Calculated properties

HSE06 on r²SCAN geometries run on BeTe (beryllium telluride) (F-43m), intrinsic-type stacking fault on the (111) plane finished: planar fault energy = 27.4 mJ/m²